DFT results

formula & symmetry & case & functional & result \\
\hline
CsRh$_{4}$Ge$_{2}$As & P4/nmm & - & DFT-r2SCAN & surface energy of the most stable facet and termination 0.08 J m⁻²; work function of the most stable termination of the lowest-energy surface 1.95 eV \\
Sr2Ca6Y4Hf17Al5Te12 & I4/mmm & - & DFT-r2SCAN & surface energy of the most stable facet and termination 0.28 J m⁻²; work function of the most stable termination of the lowest-energy surface 2.69 eV \\
Ni$_{5}$BeB$_{2}$ & I4/mcm & - & DFT-r2SCAN & surface energy of the most stable facet and termination 2.24 J m⁻²; work function of the most stable termination of the lowest-energy surface 4.76 eV \\
BaSc$_{19}$As$_{13}$S$_{7}$ & Pmmm & - & DFT-r2SCAN & surface energy of the most stable facet and termination 0.42 J m⁻²; work function of the most stable termination of the lowest-energy surface 2.10 eV \\
Ba$_{4}$Nb$_{9}$O$_{16}$ & I4/mmm & - & DFT-r2SCAN & surface energy of the most stable facet and termination 0.61 J m⁻²; work function of the most stable termination of the lowest-energy surface 1.13 eV \\
BaSc$_{3}$Ru$_{2}$Ge & I4/mmm & - & DFT-r2SCAN & surface energy of the most stable facet and termination 0.21 J m⁻²; work function of the most stable termination of the lowest-energy surface 2.39 eV \\
CaLaTh$_{2}$N$_{4}$ & P2/m & - & DFT-r2SCAN & surface energy of the most stable facet and termination 0.86 J m⁻²; work function of the most stable termination of the lowest-energy surface 1.75 eV \\
BaHfTi$_{5}$O$_{3}$N$_{5}$ & I4/mmm & - & DFT-r2SCAN & surface energy of the most stable facet and termination 0.57 J m⁻²; work function of the most stable termination of the lowest-energy surface 0.87 eV \\
Hf$_{9}$N$_{10}$H$_{2}$ & P-1 & - & DFT-r2SCAN & surface energy of the most stable facet and termination 0.74 J m⁻² \\
Sc2BiO & P4/nmm & - & DFT-r2SCAN & surface energy of the most stable facet and termination 0.53 J m⁻²; work function of the most stable termination of the lowest-energy surface 3.23 eV \\
CsSc$_{6}$Se$_{8}$ & P2/m & - & DFT-r2SCAN & surface energy of the most stable facet and termination 0.18 J m⁻²; work function of the most stable termination of the lowest-energy surface 0.90 eV \\
LaAc2V2N6 & P4/nmm & - & DFT-r2SCAN & surface energy of the most stable facet and termination 0.62 J m⁻²; work function of the most stable termination of the lowest-energy surface 1.25 eV \\
La$_{3}$O$_{4}$ & R-3m & - & DFT-r2SCAN & surface energy of the most stable facet and termination 0.69 J m⁻²; work function of the most stable termination of the lowest-energy surface 2.57 eV \\
TlNb3O8 & Cmcm & - & DFT-r2SCAN & surface energy of the most stable facet and termination 0.15 J m⁻² \\
V$_{10}$FeAl & P-3m1 & element: Al & DFT-r2SCAN & surface energy of the most stable facet and termination 2.38 J m⁻² \\
SrScS$_{2}$ & R-3m & - & DFT-r2SCAN & surface energy of the most stable facet and termination 0.54 J m⁻²; work function of the most stable termination of the lowest-energy surface 2.00 eV \\
Y$_{3}$ThN$_{4}$ & Pm-3m & - & DFT-r2SCAN & surface energy of the most stable facet and termination 0.94 J m⁻²; work function of the most stable termination of the lowest-energy surface 1.69 eV \\
BaLa5Al2O2 & P4/mmm & - & r2SCAN+rVV10 & surface energy of the most stable facet and termination 0.44 J m⁻²; work function of the most stable termination of the lowest-energy surface 2.00 eV \\
CaGe & Cmcm & - & DFT-r2SCAN & surface energy of the most stable facet and termination 0.70 J m⁻²; work function of the most stable termination of the lowest-energy surface 3.41 eV \\
BaPtSi & I4$_{1}$md & - & DFT-r2SCAN & surface energy of the most stable facet and termination 0.57 J m⁻² \\
ThY$_6$SrON$_7$ & P4/mmm, No. 123 & - & r2SCAN+rVV10 & surface energy of the most stable facet and termination 0.46 J m⁻² \\
Ba2LaAc2AsS4 & I4/mmm & - & DFT-r2SCAN & surface energy of the most stable facet and termination 0.35 J m⁻²; work function of the most stable termination of the lowest-energy surface 1.25 eV \\
KSc$_{3}$As$_{2}$Te$_{2}$ & R-3m & - & DFT-r2SCAN & surface energy of the most stable facet and termination 0.52 J m⁻² \\
BaCu$_{3}$Al$_{2}$ & Cmcm & - & DFT-r2SCAN & surface energy of the most stable facet and termination 0.60 J m⁻² \\